When the Ca2In(010) surface (space group Pnma) is calculated with PBEsol, the work function Φ is 3.23 eV.

We ran r2SCAN on the pyrochlore Hg2Ru2O7(211) surface and found that its work function Φ is 6.13 eV.